pair of neutral Mg and Rb atoms in vacuum, putative electronic ground state by scalar-relativistic r²SCAN -> HOMO level at 0.2 Å separation -4.40 eV, HOMO level at 0.25 Å separation -4.48 eV, HOMO level at 0.3 Å separation -4.10 eV, HOMO level at 0.35 Å separation -3.46 eV, HOMO level at 0.4 Å separation -3.16 eV, HOMO level at 0.45 Å separation -2.91 eV
In-Zn-O in the amorphous phase (In:Zn at. ratio 2:1), O atom (bonded to 3 In and 1 Zn; 3.40 Å from the defect) at an O vacancy (charge +2; the missing O was bonded to 4 In; nearest metals In at 2.0 Å, In at 2.1 Å, In at 2.3 Å, In at 2.6 Å and In at 3.4 Å) by LAK on r²SCAN geometries (remark: such values missed their lab check; a learned potential made the glass) -> NQCC C_Q for ¹⁷O 3.13 MHz